Calculations on an O vacancy with added H near the interface of SiO2 on Si0.75Ge0.25(001) strained to Si (0.4 Å into the amorphous SiO2 from interface 1) with HSE06 (remark: one site in one model; its depth differs with its charge) yield a total spin moment in charge state 0 of 1 Bohr magnetons, a shortest bond length of the H atom, to Si, charge state 0 of 1.454 Å, an IAO charge of the H atom, charge state 0 of -0.19 e and a largest atomic Hirshfeld spin population, on Si, charge state 0 of 0.55 Bohr magnetons.

Calculations on a near-interface oxygen vacancy in the a-Al$_{2}$O$_{3}$/SnO(001) stack (2.8 Å into the SnO from interface 2, at a site bonded to 4 Sn) with HSE06+D3(BJ) (remark: one site in one model; one charge is only metastable; this method missed its lab check) yield an E(+1/0) − E$_{V}$, with E$_{V}$ of SnO of -0.01 eV, a distance below the SnO CBM of the Fermi level at which charge states +1 and 0 have equal formation energy of 0.25 eV, a (+1/0) charge transition level above the a-Al$_{2}$O$_{3}$ VBM of 3.29 eV and a separation between the amorphous Al$_{2}$O$_{3}$ conduction-band edge and the +1/0 trap level, E$_{C}$ − E$_{t}$ of 2.15 eV.

With BEEF-vdW on rev-vdW-DF2 geometries, we obtain for an ordered monolayer of the alkyne C20H38 (R-C≡CH → RCC* + ½ H2, R = octadecyl) on clean Ag(111) (5.56 molecules per nm², 2 per cell) (remark: this kind of calculation missed its lab check; such changes were mostly too negative) a ΔΦ of -1.45 eV.

With DD-PBE0 on HSE06 geometries, we obtain for sulfur at the oxygen position in beta-Ga$_{2}$O$_{3}$ (charge +1, spin 1/2, on the O site with 3 Ga at a mean 1.91 Å, about C1 symmetry) (remark: this charge is never the stable one) a sum of Ga atomic spin populations of 0.03 electrons, a sum of O atomic spin populations of 0.40 electrons and a sum of S atomic spin populations of 0.57 electrons.

With DD-PBE0 on HSE06 geometries, we obtain for a pair made of hafnium at the aluminum position and a vacant aluminum site in theta-Al$_{2}$O$_{3}$ (charge -1, spin 1/2, on the Al site with 4 O at a mean 1.77 Å and the Al site with 6 O at a mean 1.93 Å, about Cs symmetry, nucleus: Hf with 6 O at 1.98 to 2.17 Å, part of the defect, 6.58 Å from the atom with the most spin) (remark: the isotropic part lacks core polarization) an isotropic hyperfine coupling constant of ¹⁷⁷Hf of -0.02 MHz and a ¹⁷⁷Hf dipolar HFC A$_{dip}$ (A∥ = A$_{iso}$ + 2A_dip) of 0.01 MHz.

With r2SCAN+rVV10, we obtain for the reaction Zr-O + H2S → Zr-SH + H-O of one molecule with one Zr-O bond in ZrO$_{2}$ in the amorphous state (at one 2.04 Å bond picked as typical, with the attacked Zr bonded to 6 O, and the leaving O to 3 Zr at angles of 106° and 142° to the bond, with the molecule beside it, before it reacts) (remark: a learned potential made the glass; other bonds change too) a Bader charge on the attacked Zr atom of 2.63 e, a Bader charge of the leaving oxygen of -1.31 e, a q$_{Bader}$(S of the molecule) of 0.03 e and a Bader charge on the transferred H atom of 0.00 e.

Calculations on the reaction Ta(NMe2)5 → Ta(NMe2)4* + NMe2* (dissociative adsorption) on bare α-quartz SiO2(0001), closed by siloxane bridges (1.44 nm² cell) with HSE06-D3(BJ)//r2SCAN+rVV10 (remark: r2SCAN+rVV10 missed its lab check on barriers; may be largely strain) yield an activation energy E$_{a}$ measured from the adsorbed state of 3.59 eV, a TS energy relative to isolated reactants of 2.75 eV and an overall E$_{a}$ (max. rise from any state to a later state) of 3.59 eV.

With r2SCAN, we obtain for one additional Ar atom incorporated in an amorphous TiSi matrix (in one cell, at the highest saddle of the easiest endless path, with nearby atoms Ti 2.34, Ti 2.40, Ti 2.45, Si 2.68 Å away) (remark: a learned potential made the glass; no mode is imaginary here, as the unstable one also moves the host) a vibrational frequency ν$_{min}$ of Ar (lowest of 3 modes, fixed host) of 33 cm-1, a frozen-host Ar vibrational frequency ν$_{2}$ (second of three in ascending order) of 234 cm-1 and a highest of the three Ar vibrational frequencies with host atoms fixed of 327 cm-1.